Calculated properties

compound  space group  case  method  remark  result
baddeleyite (zirconia)  -  Cl_O-F_O pair, charge +1, spin 1/2, on the O site with 3 Zr at a mean 2.09 Å and the O site with 3 Zr at a mean 2.09 Å, about C1 symmetry, nucleus: Zr with 7 O at 2.05 to 2.28 Å, 3.18 Å from the atom with the most spin  PBEsol on HSE06 geometries  not checked against measurements  quadrupole coupling eQVzz/h of ⁹¹Zr -10.5 MHz
HZO  #7  La_Zr-La_Zr pair, polar orthorhombic phase, Hf and Zr in alternate (001) planes, charge -1, spin 1/2, about C1 symmetry, nucleus: Zr with 7 O at 2.02 to 2.28 Å, 2.12 Å from the atom with the most spin  PBEsol on HSE06 geometries  this charge is never the stable one  quadrupole coupling eQVzz/h of ⁹¹Zr 40.2 MHz; net spin on the atom (in its Voronoi cell) -0.009 electrons